DFT results

[HSE06+D3] AlSiTe3 (R-3): calculated min. direct gap = 1.80 eV, calculated energy gap including spin-orbit interaction = 1.51 eV, volumetric mass density = 5.44 g/cc, energy above the lowest-energy combination of other phases = -67 meV per atom
[DD-r2SCANH with spin-orbit coupling] Al14As3P11 (P3): offset of the lowest direct gap above the band gap computed with DD-r²SCANH = 0.27 eV
[r2SCAN] Ca6Sc2O9 (P-31m): E_form = -3.33 eV atom⁻¹
[the study of adsorption in HSE06 (starting from r2SCAN's structures)] zinc metagermanate(001) surface (C2/c) (remark: at this coverage): E_ads(H) from HSE06 = 1.28 eV
[r2SCAN+rVV10] Zn3SnPN5 (P21): net spin moment = 0.00 μ_B/atom
[r2SCAN+rVV10] Tl2TeCl6 (Fm-3m): net spin moment = 0.00 μ_B/atom
[r2SCAN] strontium manganese trioxide(211) surface (Pm-3m) (remark: may be polar): surface energy per unit area = 1.93 J/m2
[r2SCAN] W8C7 (P-6m2): modulus of rigidity (G) = 207 GPa, Young's modulus = 524 GPa
[r2SCAN] Nb18N19 (P-4m2): E_form = -1.29 eV atom⁻¹
[G0W0 from r2SCAN, before the exciton] BaInI3 (Pnma): calculated E_g (G0W0, no excitonic correction) = 4.67 eV
[r2SCAN] W3Si4(001) surface (I4/mmm): surface energy per unit area = 2.61 J/m2
[r2SCAN] LiNi7Mo8O32 (P2): net spin moment = 0.00 μ_B/atom
[r2SCAN+D4] Ti2(OH)2C (R-3m): bulk modulus B = 103 GPa
[r2SCAN] Sc3AsSe2 (Immm): E_form = -1.78 eV atom⁻¹
[the study of doping limits (r2SCAN, against HSE06's band edges)] Ba4GeSe2 (I-42d): Fermi-level limit for hole doping, measured upward from the top of the valence band = 0.39 eV, E_CBM − E_pin for n-type doping = -0.01 eV
[r2SCAN] Zn8Ga4TaSb3N16(101) surface (P-4) (remark: may be polar): surface energy per unit area = 1.96 J/m2